{"compound": "orthorhombic Sr3Pt2Sb3", "space_group": "Cmcm", "method": "r2SCAN+rVV10", "occupation n_5d per Pt atom": 9.3, "mean energy of the filled platinum 5d states measured from the Fermi level [eV]": -3.16, "occupation n_5s per Sb atom": 1.7, "mean energy of the filled antimony 5s states measured from the Fermi level [eV]": -9.63, "occupation n_5p per Sb atom": 4.1, "mean energy of the filled antimony 5p states measured from the Fermi level [eV]": -2.93}
{"compound": "tetragonal MnRhPtAl", "space_group": "I-4m2", "method": "DFT-r2SCAN", "magnitude of ms(Mn) with SOC [μB]": 3.93}
{"compound": "orthorhombic Ba2BiAlS5", "space_group": "Cmc2_1", "method": "r2SCAN+rVV10", "C44 [GPa]": 19.2, "C55 [GPa]": 38.4, "C66 [GPa]": 28.4}
{"compound": "rhombohedral Li2Fe3PtO8", "space_group": "R-3m", "method": "r2SCAN+U", "interband ε2 at 3 eV": 2.0, "interband ε2 at 5 eV": 6.8}